Calculated properties

DFT-HSE06 gives Pt2Si2S3O3 in Cm, no. 8 (remark: doubtful: it includes the strain energy of another functional's geometry) an E_mix (ref. PtSiS3 and PtSiO3, both C2/m) of 20.67 meV per atom.